DFT (PBE) predicts that aluminum replacing indium in orthorhombic InGaNAs [I2₁2₁2₁] (on 1 of 8 sublattice sites) has a substitution energy of -1.17 eV. PET-OMat-S (machine-learned potential) predicts that silver replacing copper in rhombohedral CoCuSi₄ [R3̄m] (on 1 of 4 sublattice sites) has a substitution energy of 1.30 eV. DFT-LDA predicts that Bi substituting for Te (site 3 of 4) in hexagonal GeSb4Te7 [P-3m1] (1 in 21) (remark: doubtful: it includes the strain energy of another functional's geometry) has a substitution energy of 0.83 eV. DFT-LDA predicts that silicon replacing arsenic (site 2 of 3) in monoclinic Ga₅AlP₃As₃ [Pm] (on 1 of 6 sublattice sites) (remark: doubtful: it includes the strain energy of another functional's geometry) has a substitution energy of 1.62 eV. DFT-LDA gives tantalum replacing zirconium (site 1 of 2) in trigonal ZrSiC₂ [P3m1] (on 1 of 8 sublattice sites) (remark: doubtful: it includes the strain energy of another functional's geometry) a substitution energy of 0.19 eV. DFT (PBEsol) predicts that aluminum replacing germanium in trigonal ordered Ge₁.₅Si₁.₅N₄ [P31c] (on 1 of 6 sublattice sites) has a substitution energy of -0.67 eV. revPBE predicts that indium replacing calcium in tetragonal CaMnF₄ [I4/mcm] (on 1 of 4 sublattice sites) (remark: doubtful: it includes the strain energy of another functional's geometry) has a substitution energy of 6.24 eV. PET-OMAD-S (machine-learned potential) predicts that nitrogen replacing boron in orthorhombic ruthenium diboride (on 1 of 16 sublattice sites) has a substitution energy of 1.58 eV. PBE+D3(BJ) gives phosphorus replacing selenium (next to 3 W) in hexagonal TaWSe₄ [P6̄m2] (on 1 of 16 sublattice sites) a substitution energy of 1.21 eV. r2SCAN meta-GGA gives cobalt replacing nickel (next to 9 Ni and 3 Pd) in monoclinic PdNi₅ [C2/m] (on 1 of 30 sublattice sites) (remark: doubtful: it includes the strain energy of another functional's geometry) a substitution energy of -0.02 eV. DFT (PBEsol) gives gallium replacing aluminum (site 3 of 5) in hexagonal AgAl₄ [P6̄m2] (on 1 of 32 sublattice sites) a substitution energy of 0.06 eV. optB88-vdW predicts that antimony replacing palladium in cubic Li₂CdPd [Fm3̄m] (on 1 of 8 sublattice sites) (remark: doubtful: it includes the strain energy of another functional's geometry) has a substitution energy of 0.05 eV.